We ran HSE06-D3(BJ)//r2SCAN+rVV10 on the reaction GeH4(g) → GeH3* + H* (dissociative adsorption; GeH3 goes to the Ge atom and H to the Si atom) at the two atoms of one dimer (bare Si and bare Ge) on clean (2×1)-reconstructed Si0.75Ge0.25(001) under −1.0% epitaxial strain, matched to Si (2.36 nm² cell) (remark: r2SCAN+rVV10 missed its lab check on barriers; one random arrangement of the alloy; other bonds change too) and found that its barrier height referenced to the adsorbed state is 0.47 eV, its transition state energy with respect to the isolated reactants is -0.13 eV and its E_a,overall (largest energy increase from any state to a later one) is 0.47 eV.
When the reaction CF3COOH → O2CCF3* + H* on clean (111) surface of copper (0.88 nm² cell) is calculated with RPBE//r2SCAN+rVV10 (remark: r2SCAN+rVV10 missed its lab check on barriers), the surface reaction barrier starting from the adsorbed state is 0.65 eV and the TS energy relative to separated reactants is 0.83 eV.